Task: estimate the PET-OMat-S (machine-learned potential) result for Mg3HgTeSe3 [Imm2].
Answer: shear sound speed (polycrystalline) 1.768 km s⁻¹ and Debye temperature from elastic constants 191.2 K

Q: What does PET-OMat-S (machine-learned potential) give for Hf3ZrC2S2 [P-3m1]?
A: The shear sound speed (polycrystalline) is 3.505 km s⁻¹ and the Debye temperature from elastic constants is 466.1 K.

Task: estimate the HSEsol result for BaCo3Cu2 [P6/mmm].
Answer: shear sound speed (polycrystalline) 2.131 km s⁻¹ and Debye temperature from elastic constants 280.0 K

Q: What does MACE-MPA-0 (machine-learned potential) give for Zr3NbGa2C2 [P-6m2]?
A: The shear sound speed (polycrystalline) is 3.329 km s⁻¹ and the Debye temperature from elastic constants is 433.0 K.